Simulation summary

According to transition-state theory on HSE06-D3(BJ)//r²SCAN+rVV10, the reaction RuO3(OH)* + H2 → RuHO2(OH)2* on amorphous HfO2 with 6.7 OH per nm², carrying the product of O-H* + RuO4 → O-RuO3(OH)* (in-plane cell area 1.19 nm², pressure of the gas 10 Pa) (remark: not checked against measurements; its electronic state is in doubt; one patch of a glass that a learned potential made; other bonds change too; with estimated vibrations) has a log10 k_fwd (k_fwd in s⁻¹, adsorbed reactant) at 250 °C of -3.2.

According to transition-state theory on rev-vdW-DF2//r²SCAN+rVV10, the reaction O-[C3H9Si]* + SiH(NMe2)3 → O-SiH(NMe2)2* + [C3H9Si]NMe2 (SiH(NMe2)3 = tris(dimethylamino)silane) at a full inhibitor layer of (dimethylamino)trimethylsilane (bound by SiMe3(NMe2) + H* → SiC3H9* + C2H7N; 2.8 per nm²) on a-SiO2 slab with 4.1 surface OH per nm² (in-plane cell area 1.45 nm², pressure of the gas 10 Pa) (remark: not checked against measurements; one patch of a glass that a learned potential made; the slab has a lower form; with estimated vibrations) has a log10 k_fwd (k_fwd in s⁻¹, adsorbed reactant) at 250 °C of -16.5.

According to transition-state theory on rev-vdW-DF2//r²SCAN+rVV10, the reaction [S]* + Hf(NEtMe)4 → NEtMe* + [S]Hf(NEtMe)3* (Hf(NEtMe)4 = tetrakis(ethylmethylamido)hafnium) at a full inhibitor layer of butanethiol (bound by BuSH → C4H9* + S* + ½ H2; 2.7 per nm²) on bare W(110) (1.48 nm² cell, gas at 10 Pa) (remark: not checked against measurements; an unconfirmed saddle; its electronic state is in doubt; with estimated vibrations) has a log10 k_fwd (k_fwd in s⁻¹, adsorbed reactant) at 250 °C of -5.7.

At the transition-state theory on optB88-vdW//r²SCAN+rVV10 level, the reaction O-H* + Hf(NMe2)4 → O-Hf(NMe2)3* + HNMe2 (Hf(NMe2)4 = tetrakis(dimethylamido)hafnium) at a full inhibitor layer of aniline (bound by aniline + OH* → C6H6N* + H2O; 4.5 per nm²), less one molecule per cell, on a-Al2O3 slab with 7.2 surface OH per nm² (in-plane cell area 1.11 nm², pressure of the gas 10 Pa) (remark: not checked against measurements; from a constrained structure, not a true saddle; one patch of a glass that a learned potential made; the slab has a lower form; with estimated vibrations) shows a log10 k_fwd (k_fwd in s⁻¹, adsorbed reactant) at 250 °C of -35.9.

According to transition-state theory on rev-vdW-DF2//r²SCAN+rVV10, the reaction [C2H5S]* + Hf(NMe2)4 → NMe2* + [C2H5S]Hf(NMe2)3 (Hf(NMe2)4 = tetrakis(dimethylamido)hafnium) at a full inhibitor layer of ethanethiol (bound by EtSH → C2H5S* + ½ H2; 6.3 per nm²) on clean Ru(0001) (in-plane cell area 1.57 nm², pressure of the gas 10 Pa) (remark: not checked against measurements; an inhibitor lifts off the surface, over an unknown barrier; from a constrained structure, not a true saddle; with estimated vibrations) has a log10 k_fwd (k_fwd in s⁻¹, adsorbed reactant) at 250 °C of -36.8.

According to transition-state theory on ωB97M-V//r²SCAN+rVV10, the reaction Mo(CO)6 → Mo(CO)5* + CO at a full inhibitor layer of pivalic acid (bound by tBuCOOH + NH2* → C5H9O2* + NH3; 3.4 per nm²), less one molecule per cell, on non-crystalline Si3N4 with 4.3 surface NH2 and 4.3 surface NH per square nanometer (in-plane cell area 1.16 nm², pressure of the gas 10 Pa) (remark: not checked against measurements; its edge-sharing tetrahedra may be unusually reactive; one patch of a glass that a learned potential made; the slab has a lower form; with estimated vibrations) has a log10 k_fwd (k_fwd in s⁻¹, adsorbed reactant) at 250 °C of -2.6.

At the transition-state theory on rev-vdW-DF2//r²SCAN+rVV10 level, the reaction O-H* + MoCp2H2 → O-MoH(C5H5)2* + H2 (MoCp2H2 = bis(cyclopentadienyl)dihydridomolybdenum) on hydroxylated (-111) surface of monoclinic ZrO2, with 4.5 bridging OH groups per nm² (in-plane cell area 1.33 nm², pressure of the gas 10 Pa) (remark: this method missed its lab check on sticking probabilities; includes a rearrangement of the surface; with estimated vibrations) shows a log10 k_fwd (k_fwd in s⁻¹, adsorbed reactant) at 250 °C of -5.4.

At the transition-state theory on rev-vdW-DF2//r²SCAN+rVV10 level, the reaction AcOH → OAc* + H* (by O-H scission, opening one of the surface's Si-Si bonds; AcOH = acetic acid) on H/Si(100)-(2×1) at one H per dimer atom (in-plane cell area 1.18 nm², pressure of the gas 10 Pa) (remark: this method missed its lab check on sticking probabilities; with estimated vibrations) shows a log10 k_fwd (k_fwd in s⁻¹, adsorbed reactant) at 250 °C of -1.5.